{"formula": "Ti2SiGe", "sg": "No. 187", "xc": "DFT-r2SCAN", "remark": "doubtful", "density of states within about 0.2 eV of the Fermi level [states/eV per atom]": 0.329}
{"formula": "AuAg3", "sg": "Cmmm", "case": "-1.5% uniaxial strain along [001]", "xc": "DFT (LDA)", "density of states within about 0.2 eV of the Fermi level [states/eV per atom]": 0.263}
{"formula": "ZrSeTe", "sg": "No. 187", "case": "-1% [11-20] uniaxial strain", "xc": "PBE+D3(BJ)", "remark": "doubtful", "density of states within about 0.2 eV of the Fermi level [states/eV per atom]": 0.425}
{"formula": "rock-salt tin monoarsenide", "sg": "No. 225", "xc": "DFT-r2SCAN", "density of states within about 0.2 eV of the Fermi level [states/eV per atom]": 0.312, "mean Fermi velocity [10⁵ m/s]": 15.01}
{"formula": "Zr2PbO3", "sg": "P-6m2", "xc": "DFT-r2SCAN", "density of states within about 0.2 eV of the Fermi level [states/eV per atom]": 0.540}
{"formula": "MgGeSe2", "sg": "No. 187", "xc": "DFT (LDA)", "density of states within about 0.2 eV of the Fermi level [states/eV per atom]": 0.385}
{"formula": "Nb-Mo-Al compound Nb3Mo3Al2", "sg": "No. 155", "case": "-2% equibiaxial strain in (0001)", "xc": "rSCAN", "density of states within about 0.2 eV of the Fermi level [states/eV per atom]": 0.924}
{"formula": "InBP2", "sg": "No. 115", "xc": "PBEsol+D3(BJ)", "remark": "doubtful", "density of states within about 0.2 eV of the Fermi level [states/eV per atom]": 0.031}
{"formula": "Co-Fe compound CoFe", "sg": "No. 65", "case": "-1% equibiaxial strain in (001)", "xc": "DFT-PBEsol", "density of states within about 0.2 eV of the Fermi level [states/eV per atom]": 0.900, "spin polarisation near the Fermi level [%]": -60.62, "largest spin moment on one atom [μB]": 2.545, "energy relative to the unstrained cell [meV/atom]": 3.607, "mean in-plane stress, positive in tension [GPa]": -4.382, "experiment": "unstrained Fe0.5Co0.5 (B2, Pm-3m): ordered moment = 3 μB (for Fe, ordered alloy, approximate value, polarised neutron diffraction)"}
{"formula": "Ru-Pt-Mn compound RuPtMn2", "sg": "No. 216", "xc": "DFT-PBEsol", "remark": "not the ground state; doubtful", "density of states within about 0.2 eV of the Fermi level [states/eV per atom]": 1.421, "mean Fermi velocity [10⁵ m/s]": 2.398, "spin polarisation near the Fermi level [%]": 12.44, "largest spin moment on one atom [μB]": 2.698}
{"formula": "HgTe (mercury(II) telluride)", "sg": "No. 194", "xc": "PBE+D3(BJ)", "remark": "doubtful", "density of states within about 0.2 eV of the Fermi level [states/eV per atom]": 0.187}
{"formula": "PbPd2O3", "sg": "Cmmm", "xc": "r2SCAN+rVV10", "density of states within about 0.2 eV of the Fermi level [states/eV per atom]": 0.537}
{"formula": "Cd2AsI", "sg": "R-3m", "xc": "DFT-PBE", "density of states within about 0.2 eV of the Fermi level [states/eV per atom]": 0.242, "mean Fermi velocity [10⁵ m/s]": 5.749}
{"formula": "Co-Ni-Cu-Al compound CoNiCuAl", "sg": "No. 99", "case": "using the PtNiCuAl cell parameters", "xc": "SCAN", "density of states within about 0.2 eV of the Fermi level [states/eV per atom]": 0.578, "mean Fermi velocity [10⁵ m/s]": 4.184, "spin polarisation near the Fermi level [%]": -28.73, "largest spin moment on one atom [μB]": 1.834}
{"formula": "fluorite-type CoSi2", "sg": "Fm-3m", "case": "+3% uniaxial strain along [111], other dimensions held", "xc": "LDA (VWN)", "density of states within about 0.2 eV of the Fermi level [states/eV per atom]": 0.373, "mean Fermi velocity [10⁵ m/s]": 6.982}
{"formula": "gadolinium yttrium phosphide (GdYP2)", "sg": "No. 166", "xc": "PBEsol+U", "density of states within about 0.2 eV of the Fermi level [states/eV per atom]": 0.119, "spin polarisation near the Fermi level [%]": 9.04, "largest spin moment on one atom [μB]": 7.015}
{"formula": "nickel indium antimonide (Ni2InSb)", "sg": "No. 4", "case": "under 4 GPa", "xc": "DFT (LDA)", "density of states within about 0.2 eV of the Fermi level [states/eV per atom]": 0.433}
{"formula": "NbZrCSi", "sg": "No. 160", "xc": "DFT-PBEsol", "density of states within about 0.2 eV of the Fermi level [states/eV per atom]": 0.679, "mean Fermi velocity [10⁵ m/s]": 3.490}
{"formula": "AgAuCu3Al5", "sg": "Cm", "xc": "DFT-PBEsol", "density of states within about 0.2 eV of the Fermi level [states/eV per atom]": 0.225}
{"formula": "copper zinc tin oxide (Cu2ZnSnO4)", "sg": "No. 99", "case": "under 3 GPa", "xc": "DFT (LDA)", "density of states within about 0.2 eV of the Fermi level [states/eV per atom]": 0.299}
{"formula": "hafnium platinum selenide (HfPtSe4)", "sg": "No. 12", "case": "-2.4% biaxial strain in (100), no Poisson relaxation", "xc": "rev-vdW-DF2", "density of states within about 0.2 eV of the Fermi level [states/eV per atom]": 0.184, "energy relative to the unstrained cell [meV/atom]": 10.92, "mean in-plane stress, positive in tension [GPa]": -3.078}
{"formula": "EuGe2 (europium digermanide)", "sg": "No. 191", "xc": "DFT-PBEsol", "remark": "doubtful", "density of states within about 0.2 eV of the Fermi level [states/eV per atom]": 0.693, "spin polarisation near the Fermi level [%]": 43.99}
{"formula": "MnSc2S4Cl2", "sg": "No. 139", "xc": "LAK", "density of states within about 0.2 eV of the Fermi level [states/eV per atom]": 0.585, "spin polarisation near the Fermi level [%]": 98.84, "largest spin moment on one atom [μB]": 3.714}
{"formula": "Ru-Cu compound Ru3Cu2", "sg": "No. 164", "xc": "DFT-PBEsol", "density of states within about 0.2 eV of the Fermi level [states/eV per atom]": 1.470, "spin polarisation near the Fermi level [%]": -2.65, "largest spin moment on one atom [μB]": 0.751}